{"compound": "PdLaSi (112̄0) surface", "space_group": "P6₃/mmc, #194", "system": "thickness t = 6.3 Å", "method": "HSE06", "calculated bandgap [eV]": 0.0}
{"compound": "Zn₅Pd₆Y (010) surface", "space_group": "Cmmm, #65", "system": "thickness t = 18.5 Å", "method": "SOGGA", "DOS near E_F (about ±0.2 eV) [states/eV per atom]": 0.424}
{"compound": "alpha-PbO2-type SnO2", "space_group": "Pbcn", "system": "Re substituting for Sn, 1 in 8", "method": "r²SCAN", "total magnetization of the cell [μ_B]": 3}
{"compound": "IrPd2Zn5", "space_group": "I4/mmm", "system": "(100) surface, 9.7 Å film", "method": "r2SCAN+D3(BJ)", "WF [eV]": 4.7}
{"compound": "W₃Ta₄Ti₄", "space_group": "C2/m, #12", "method": "optPBE-vdW", "DOS near E_F (about ±0.4 eV) [states/eV per atom]": 1.156}
{"compound": "Ta8Rh", "space_group": "I4/mmm", "system": "(110) surface, 13.6 Å film", "method": "r²SCAN", "average nearest-neighbor distance ⟨d_NN⟩ [angstrom]": 2.773, "distance between the top and bottom atomic planes of the slab [angstrom]": 11.33, "minimum nearest-neighbour distance [angstrom]": 2.692}
{"compound": "Ga₂InPtLa (100) surface", "space_group": "P4/nmm, #129", "system": "thickness t = 8.8 Å", "method": "HSE06", "remark": "doubtful: it includes the strain energy of another functional's geometry", "surface energy per unit area [J m⁻²]": 1.1}
{"compound": "AlAu₂Sr₂ (100) surface", "space_group": "Fdd2, #43", "system": "thickness t = 10.8 Å", "method": "PBEsol", "WF [eV]": 3.0}